[DFT (LDA)] ZrO2 (polar orthorhombic Pca2₁) doped with Sr on 3.12% of the cation sublattice and charge-balanced by vacancies on 1.56% of O sites, biaxially strained (-1%) (111) film, one Zr31SrO63 special quasi-random supercell, monodomain state, direction 1 the long axis and direction 3 the polar axis, with P measured from fluorite (remark: not checked against measurements): piezoelectric constant e33 = -2.10 C/m², piezoelectric constant e31 = -0.94 C/m², piezoelectric constant e32 = -1.95 C/m², piezoelectric constant e15 = -0.12 C/m², piezoelectric constant e24 = 0.71 C/m²
[DFT-r2SCAN] Ca and Nb co-doped wurtzite GaN (33.3% and 16.7% of cation sites, respectively), single-domain, fully relaxed Ga24Ca16Nb8N48 supercell, one special quasi-random structure (remark: not checked against measurements; functionals disagree widely): piezoelectric constant e33 = 0.51 C/m²
[DFT-r2SCAN] Sr and Sn co-doped wurtzite GaN (4.17% and 4.17% of cation sites, respectively), single-domain, fully relaxed Ga44Sr2Sn2N48 supercell, one special quasi-random structure (remark: not checked against measurements): piezoelectric constant e33 = 0.78 C/m², piezoelectric constant e31 = -0.40 C/m², piezoelectric constant e15 = -0.31 C/m², effective thin-film piezoelectric coefficient e31,f = -0.62 C/m²
[DFT (LDA)] Hf0.5Zr0.5O2 (polar orthorhombic Pca2₁) doped with Gd on 12.5% of the cation sublattice and charge-balanced by vacancies on 3.12% of O sites, zero external stress, one Hf14Zr14Gd4O62 SQS supercell, one domain, index 1 for the long axis and 3 for the polar axis, pointing along P relative to fluorite (remark: not checked against measurements): piezoelectric constant e33 = -0.92 C/m², piezoelectric constant e31 = 0.27 C/m², piezoelectric constant e32 = -1.09 C/m², piezoelectric constant e15 = 0.28 C/m², piezoelectric constant e24 = 0.90 C/m²
[DFT-r2SCAN] polar orthorhombic (Pca21) Hf0.5Zr0.5O2 with Ba on 3.12% of the cation sites and compensating vacancies on 1.56% of the O sites, (001) film at 0% biaxial strain, one quasi-random Zr16Hf15BaO63 cell, single domain, axis 1 the long one and 3 along the polarization as counted from fluorite (remark: not checked against measurements): piezoelectric constant e33 = -1.35 C/m², piezoelectric constant e31 = -1.87 C/m², piezoelectric constant e32 = -1.79 C/m², piezoelectric constant e15 = -0.32 C/m², piezoelectric constant e24 = 0.59 C/m²
[r2SCAN+rVV10] ZrO2 (polar orthorhombic Pca2₁) doped with Ga on 6.25% of the cation sublattice and charge-balanced by vacancies on 1.56% of O sites, biaxially strained (+1%) (111) film, one Zr30Ga2O63 special quasi-random supercell, monodomain state, direction 1 the long axis and direction 3 the polar axis, with P measured from fluorite (remark: not checked against measurements): piezoelectric constant e33 = -1.21 C/m², piezoelectric constant e31 = -1.60 C/m², piezoelectric constant e32 = -1.93 C/m², piezoelectric constant e15 = -0.23 C/m², piezoelectric constant e24 = 0.99 C/m²
[r2SCAN+rVV10] Zn and Zr co-doped wurtzite AlN (16.7% and 16.7% of cation sites, respectively), (0001) film, -3% epitaxial strain, one Al32Zn8Zr8N48 SQS supercell, single-domain state (remark: not checked against measurements): piezoelectric constant e33 = 1.40 C/m², piezoelectric constant e31 = -0.81 C/m², piezoelectric constant e15 = -0.60 C/m², effective thin-film piezoelectric coefficient e31,f = -1.34 C/m²
[DFT-HSE06] wurtzite AlN with Sc on 16.7% of the cation sites, with the dopants confined to every second basal plane, stress-free, Al40Sc8N48 cell, single domain: piezoelectric constant e33 = 1.84 C/m², piezoelectric constant e31 = -0.64 C/m², piezoelectric constant e15 = -0.30 C/m², effective thin-film piezoelectric coefficient e31,f = -1.40 C/m²
[DFT-PBEsol] wurtzite AlN alloyed with La at 16.7% of the cation sites, (0001) film, 0% epitaxial strain, one Al40La8N48 SQS supercell, single-domain state (remark: not checked against measurements): piezoelectric constant e33 = 1.32 C/m², piezoelectric constant e31 = -0.64 C/m², piezoelectric constant e15 = -0.59 C/m², effective thin-film piezoelectric coefficient e31,f = -1.12 C/m²
[DFT-PBEsol] wurtzite GaN alloyed with B at 8.33% of the cation sites, (0001) film, +2% epitaxial strain, one Ga44B4N48 SQS supercell, single-domain state (remark: not checked against measurements): piezoelectric constant e33 = 0.92 C/m², piezoelectric constant e31 = -0.20 C/m², piezoelectric constant e15 = -0.13 C/m², effective thin-film piezoelectric coefficient e31,f = -0.42 C/m²
[DFT-PBEsol] Ca and Ge co-doped wurtzite GaN (16.7% and 16.7% of cation sites, respectively), single-domain, fully relaxed Ga32Ca8Ge8N48 supercell, one special quasi-random structure (remark: not checked against measurements): piezoelectric constant e33 = 0.84 C/m², piezoelectric constant e31 = -0.44 C/m², piezoelectric constant e15 = -0.31 C/m², effective thin-film piezoelectric coefficient e31,f = -0.74 C/m²
[DFT-PBEsol] HfO2 (polar orthorhombic Pca2₁) doped with Nd on 6.25% of the cation sublattice and charge-balanced by vacancies on 1.56% of O sites, biaxially strained (-2%) (001) film, one Hf30Nd2O63 special quasi-random supercell, monodomain state, direction 1 the long axis and direction 3 the polar axis, with P measured from fluorite (remark: not checked against measurements): piezoelectric constant e33 = -0.95 C/m², piezoelectric constant e31 = -0.83 C/m², piezoelectric constant e32 = -1.51 C/m², piezoelectric constant e15 = -0.02 C/m², piezoelectric constant e24 = 0.79 C/m²